First-principles data

## Cr3Al4 (space group I4/mmm), neutral Cr vacancy (8-fold site), 35-atom cell
rVV10 results
N(E) within ~0.4 eV of E_F: 0.653 states/eV per atom
spin polarisation near the Fermi level: -0.64 %
total magnetization of the cell: 7.475 μ_B
largest local magnetic moment (spin contribution): 1.822 μ_B

## kesterite SnZnCu₂Se₄, Sn-site Ru, 1/4 substitution
PBEsol results
energy of substitution: 1.75 eV